Simulation summary

At the EAM (force field) level, tetragonal intermetallic AuCuAl₄ (space group I422) (+2% uniaxial strain along [001]) shows a volume of 17.3 Å³ per atom.
At the DFT-r2SCAN level, trigonal barium zirconium hafnium oxide (Ba₃ZrHf₂O₉) (space group P-3m1) shows a volume of 14.7 Å³ per atom.